First-principles data

| formula | space group | theory | remark | net magnetic moment μ [μ_B/atom] |
|---|---|---|---|---|
| S4 Si1 Sr2 | Ama2, orthorhombic | r2SCAN meta-GGA | - | 0.00 |
| AgVF7 | Cccm | r2SCAN+U | - | 0.00 |
| MgSO4 | Cmcm | DFT (PBE) | - | 0.00 |
| Be1 Ge2 Ni2 | Pnma, orthorhombic | r2SCAN meta-GGA | - | 0.00 |
| F1 Mg1 O3 Ta1 | Amm2, orthorhombic | r2SCAN meta-GGA | - | 0.00 |
| K2 Mn1 Pt3 Se6 | R$\bar{3}$m, rhombohedral | r2SCAN+rVV10 | - | 0.00 |
| Bi1 Br6 Cs1 Hg2 | Pc, monoclinic | r2SCAN+rVV10 | - | 0.00 |
| O2 Sm2 Te1 | I4/mmm, tetragonal | DFT (PBE) | 4f moments left out | 0.00 |